First-principles data

We ran DFT (LDA) on CoNi₃ (space group #139) (+2% uniaxial strain parallel to [001]) and found that its density of states within about 0.2 eV of the Fermi energy is 1.291 states/eV per atom, its average band velocity magnitude at EF is 2.552 10⁵ m/s, its spin polarization around the Fermi energy is -72.60 % and its maximum local spin moment is 1.634 Bohr magnetons. As measured, unstrained CoNi3 (Fm-3m) has an ordered moment of 1.9 μB (for Co, neutron diffraction).
We ran DFT-r2SCAN on TiVGe₄ (space group #22) and found that its density of states within about 0.2 eV of the Fermi energy is 0.424 states/eV per atom.
We ran DFT-PBEsol on Cr₃CoAs₄ (space group #10) and found that its density of states within about 0.2 eV of the Fermi energy is 0.760 states/eV per atom, its spin polarization around the Fermi energy is 0.21 % and its maximum local spin moment is 2.210 Bohr magnetons.
We ran DFT-PBEsol on NbWTe4 (space group P-6m2) (+2% biaxial strain in the (0001) plane) and found that its density of states within about 0.2 eV of the Fermi energy is 0.538 states/eV per atom.
When VSiC₂ (space group #186) is calculated with LAK, the density of states within about 0.2 eV of the Fermi energy is 0.439 states/eV per atom.
When RuCoAg₂ (space group #225) is calculated with DFT-PBE, the density of states within about 0.2 eV of the Fermi energy is 1.135 states/eV per atom, the average band velocity magnitude at EF is 2.841 10⁵ m/s, the spin polarization around the Fermi energy is -70.28 %, the maximum local spin moment is 1.893 Bohr magnetons, the isotropically averaged Drude plasma energy is 5.157 eV and the direction-averaged ρλ is 7.816 10⁻¹⁶ Ω m².
When TaWN2 (space group Pmm2) is calculated with DFT (LDA), the density of states within about 0.2 eV of the Fermi energy is 0.401 states/eV per atom and the average band velocity magnitude at EF is 4.943 10⁵ m/s.
When rock-salt CdTe is calculated with DFT-PBEsol, the density of states within about 0.2 eV of the Fermi energy is 0.452 states/eV per atom and the average band velocity magnitude at EF is 5.504 10⁵ m/s.
We ran DFT-r2SCAN on MoReS₂Se₂ (space group #187) (+1.6% (0001) biaxial strain) and found that its density of states within about 0.2 eV of the Fermi energy is 0.467 states/eV per atom.
We ran DFT-PBE on La₂RuScO₆ (space group #123) and found that its density of states within about 0.2 eV of the Fermi energy is 0.330 states/eV per atom and its spin polarization around the Fermi energy is -23.77 %.
We ran DFT-PBE on Fe₄Co₃Ni (space group #229) (+1% uniaxial strain parallel to [111]) and found that its density of states within about 0.2 eV of the Fermi energy is 1.064 states/eV per atom, its spin polarization around the Fermi energy is -71.72 %, its maximum local spin moment is 2.755 Bohr magnetons, its strain energy is 0.935 meV per atom and its uniaxial stress (tension positive) is 2.781 GPa.
When RuCo (space group #12) is calculated with SCAN, the density of states within about 0.2 eV of the Fermi energy is 1.039 states/eV per atom, the average band velocity magnitude at EF is 3.141 10⁵ m/s, the spin polarization around the Fermi energy is -8.79 % and the maximum local spin moment is 1.656 Bohr magnetons.
We ran rev-vdW-DF2 on HfTiNb2N4 (space group P2/m) (+1.5% biaxial strain in the (001) plane) and found that its density of states within about 0.2 eV of the Fermi energy is 0.415 states/eV per atom.
When Ni2InSn (space group Fm-3m) (-1% biaxial strain in the (001) plane) is calculated with SCAN, the density of states within about 0.2 eV of the Fermi energy is 0.325 states/eV per atom and the average band velocity magnitude at EF is 8.062 10⁵ m/s.
When ordered TiS₀.₅Se₁.₅ (space group #156) is calculated with DFT (LDA), the density of states within about 0.2 eV of the Fermi energy is 0.305 states/eV per atom.
When Sb2InP3 (space group P-6m2) (on the lattice of Sb2GaP3) is calculated with DFT-PBE, the density of states within about 0.2 eV of the Fermi energy is 0.356 states/eV per atom.
When TiWZn₆ (space group #123) (+3% (001) biaxial strain) is calculated with rev-vdW-DF2, the density of states within about 0.2 eV of the Fermi energy is 0.381 states/eV per atom.
When PdNi₃Ge₄ (space group #6) (-1.5% uniaxial strain parallel to [001]) is calculated with DFT-PBE, the density of states within about 0.2 eV of the Fermi energy is 0.317 states/eV per atom, the strain energy is 1.155 meV per atom and the uniaxial stress (tension positive) is -1.713 GPa.
When HfZrTi₂Si₄ (space group #47) is calculated with DFT-PBEsol, the density of states within about 0.2 eV of the Fermi energy is 0.551 states/eV per atom.
When Al3Au (space group Pm-3m) is calculated with revPBE, the density of states within about 0.2 eV of the Fermi energy is 0.364 states/eV per atom and the average band velocity magnitude at EF is 12.37 10⁵ m/s.
We ran DFT-PBE on ordered PtSi₀.₅Ge₀.₅ (space group #26) (+0.75% uniaxial strain parallel to [100]) and found that its density of states within about 0.2 eV of the Fermi energy is 0.245 states/eV per atom, its strain energy is 0.302 meV per atom and its uniaxial stress (tension positive) is 0.921 GPa.
When HfTiBN (space group #160) (+1% (0001) biaxial strain) is calculated with DFT-PBEsol, the density of states within about 0.2 eV of the Fermi energy is 0.226 states/eV per atom and the average band velocity magnitude at EF is 4.145 10⁵ m/s.
We ran DFT-PBE on RhCo₄ (space group #139) and found that its density of states within about 0.2 eV of the Fermi energy is 1.252 states/eV per atom, its spin polarization around the Fermi energy is -46.95 % and its maximum local spin moment is 1.670 Bohr magnetons.
We ran DFT-PBEsol on RuMnSe4 (space group Cmmm) and found that its density of states within about 0.2 eV of the Fermi energy is 0.814 states/eV per atom, its spin polarization around the Fermi energy is 19.49 % and its maximum local spin moment is 2.905 Bohr magnetons.
When HfW₂MoN₄ (space group #164) is calculated with DFT-r2SCAN, the density of states within about 0.2 eV of the Fermi energy is 0.333 states/eV per atom.
We ran PW91 on NbW₃ (space group #65) (-1.5% (001) biaxial strain) and found that its density of states within about 0.2 eV of the Fermi energy is 0.426 states/eV per atom, its strain energy is 10.74 meV per atom and its mean in-plane stress (negative in compression) is -7.298 GPa.
When ordered Sn₀.₅Ge₀.₅ (space group #22) (-1.2% (100) biaxial strain) is calculated with DFT-PBEsol, the density of states within about 0.2 eV of the Fermi energy is 0.441 states/eV per atom, the strain energy is 2.737 meV per atom and the mean in-plane stress (negative in compression) is -1.600 GPa.
We ran DFT-PBEsol on TaP (space group Fm-3m) and found that its density of states within about 0.2 eV of the Fermi energy is 0.667 states/eV per atom and its average band velocity magnitude at EF is 7.351 10⁵ m/s.
When SnGe7 (space group Cm) (+6.75% shear strain between [010] and [100]) is calculated with TPSS, the density of states within about 0.2 eV of the Fermi energy is 0.050 states/eV per atom, the strain energy is 11.67 meV per atom and the shear stress component is 2.172 GPa.
We ran DFT (LDA) on SnSi₃CGe₃ (space group #8) ((010) plane strained biaxially by +1.5%, remaining dimensions unchanged) and found that its density of states within about 0.2 eV of the Fermi energy is 0.182 states/eV per atom.
We ran DFT-r2SCAN on HfWMo₂N₄ (space group #12) and found that its density of states within about 0.2 eV of the Fermi energy is 0.323 states/eV per atom.
We ran DFT (LDA) on Mo4FeCoB4 (space group P4/m) (+2% biaxial strain in the (110) plane) and found that its density of states within about 0.2 eV of the Fermi energy is 0.618 states/eV per atom, its spin polarization around the Fermi energy is -12.05 % and its maximum local spin moment is 2.080 Bohr magnetons.